When AgZn3InS5 (P1) (at 2 GPa) is calculated with DFT-PBEsol, the calculated band gap is 1.26 eV.
When In3GaP3As (Cm) is calculated with DFT-r2SCAN, the calculated band gap is 0.75 eV.
We ran r²SCAN+SOC on CaIn2PbBr6 (R3) and found that its calculated band gap is 2.75 eV.
When InScAl3N5 (R3m) (+2.4% uniaxial strain along [0001], other dimensions held) is calculated with DFT-HSE06, the calculated band gap is 2.52 eV.
We ran GLLB-SC on ScGaAl2N4 (Cmmm) (+1.5% uniaxial strain along [100], other dimensions held) and found that its calculated band gap is 4.08 eV.
We ran HISS on AgCu2 (I4/mcm) and found that its calculated band gap is 0.00 eV.
We ran DFT-PBEsol on SrPdCl6 (R-3) and found that its calculated band gap is 1.26 eV.
We ran DFT-PBEsol on Mn4GaAl (Cmmm) (-3.6% biaxial strain in the (001) plane, other dimensions held) and found that its calculated band gap is 0.00 eV.
We ran mTASK on La3Au3SbAs2H3 (R3) and found that its calculated band gap is 0.81 eV.
We ran WC on cadmium germanium nitride (I-42d) and found that its calculated band gap is 0.84 eV.
When RbNaLi2Se2 (P4mm) (on the lattice of RbNaLi2S2) is calculated with HSE12, the calculated band gap is 3.36 eV.
We ran DFT (LDA) on Ti6Nb4CoPd (I4/mmm) and found that its calculated band gap is 0.00 eV.
When ordered AlP0.25As0.75 (Amm2) (at 2 GPa) is calculated with SCAN0, the calculated band gap is 2.80 eV.
When HfMoSe4 (C2/m) is calculated with HISS, the calculated band gap is 0.00 eV.
We ran HISS on LiZn2GaPb (I-4m2) (on the lattice of LiZn2GaAl) and found that its calculated band gap is 0.00 eV.
We ran r²SCAN+D4 on ordered Hg0.75Zn0.25Se (R3m) (-1% biaxial strain in the (11-20) plane) and found that its calculated band gap is 0.00 eV.